DFT results

At the PBE+D3(BJ) level, NbSnTe4 (P2/m) shows an a of 6.235 Å, a cell parameter along the b axis of 3.756 Å and a c of 7.417 Å.